Computed values

Q: What does ωB97X-D3(BJ) give for gaseous V(tBu)Cl3⁺ (triplet, rearranged, cation of: (tert-butyl)trichlorovanadium)?
A: The V partial atomic charge (Hirshfeld) is 0.44 e, the minimum Hirshfeld charge on a single Cl atom is -0.07 e, the highest q_Hirshfeld among the Cl atoms is 0.16 e, the unpaired spin population on vanadium from Hirshfeld analysis is 1.85, the minimum Hirshfeld spin population on any Cl atom is 0.01 and the most positive spin population of an individual chlorine atom from Hirshfeld analysis is 0.04.